BaLuCuFeO5 (P4mm) / PBEsol (remark: not the ground state) / formation energy -2.2 eV per atom
Pb2GeO4 (I4/mmm), at p = 16 GPa / vdW-DF-cx / volume 12 Å^3/atom